Computed values

r2SCAN+SOC gives the point defect Pt<sub>Pd</sub> in antiperovskite copper palladium nitride (substituted fraction x = 1/8) a density of states N(E) averaged over approximately E<sub>F</sub> ± 0.4 eV of 0.129 states/eV per atom.

DFT-r2SCAN gives the point defect Hg<sub>Ga</sub> in orthorhombic perovskite lanthanum gallate (substituted fraction x = 1/8) a total magnetization of the cell of 1 μB and a largest atomic spin magnetic moment of 0.234 μB.

DFT (LDA) predicts that tetragonal Ta<sub>5</sub>Pd (110) (space group P4/mmm) (t<sub>film</sub> = 9.3 Å) has a workfunction of 4.4 eV.

DFT (LDA) gives monoclinic In<sub>8</sub>TeS<sub>2</sub>Se<sub>5</sub> (space group Pm) an electron band mass of 0.08 mₑ.

DFT-HSE06 gives Nb substituting for Hf in K2PbHfSe4 (space group P2/m) (1 in 4) a calculated widest gap in the density of states around E<sub>F</sub> of 1.090 eV, a calculated E<sub>LUMO</sub> − E<sub>HOMO</sub> of 1.090 eV, a total magnetization of the cell of 1 μB and a largest atomic spin magnetic moment of 0.814 μB.

HSE12s predicts that hexagonal CaPtSn (10-10) (space group P-62m) (t<sub>film</sub> = 19.1 Å) has a density of states N(E) averaged over approximately E<sub>F</sub> ± 0.2 eV of 0.357 states/eV per atom.

r2SCAN+rVV10 gives trigonal Hf<sub>6</sub>CoSe<sub>2</sub> (space group P31m) a density of states N(E) averaged over approximately E<sub>F</sub> ± 0.4 eV of 0.537 states/eV per atom.

r2SCAN+SOC gives the neutral point defect Zn<sub>Y</sub> (next to 4 Cu, 3 Ga and 1 Zn) in rhombohedral Y<sub>4</sub>Cu<sub>2</sub>ZnGa (space group R-3m) (32-atom supercell) a density of states N(E) averaged over approximately E<sub>F</sub> ± 0.4 eV of 0.653 states/eV per atom.

r2SCAN+rVV10 predicts that the point defect Br<sub>S</sub> (site 1 of 3) in trigonal HfPt<sub>2</sub>S<sub>3</sub>Se<sub>3</sub> (space group P3m1) (substituted fraction x = 1/12) (remark: doubtful: the cell isn't fully relaxed) has a total magnetization of the cell of 1 μB and a largest atomic spin magnetic moment of 0.154 μB.

DFT-r2SCAN gives monoclinic yttrium disulfide (YS<sub>2</sub>) (space group P2<sub>1</sub>/c) a lowest ω<sub>opt</sub>(Γ) (< 0 if imaginary) of 83.67 cm⁻¹.

DFT-HSE06 gives the neutral point defect V<sub>N</sub> in tetragonal InAl<sub>2</sub>NP<sub>2</sub> (space group I-4m2) (30-atom supercell) a calculated widest gap in the density of states around E<sub>F</sub> of 0.705 eV and a calculated E<sub>LUMO</sub> − E<sub>HOMO</sub> of 0.000 eV.

DFT-HSE06 predicts that the neutral point defect Cu<sub>i</sub> in triclinic BaSr<sub>2</sub>CrF<sub>8</sub> (space group P-1) (36-atom supercell) has a greatest distance moved by any host atom of 1.602 Å.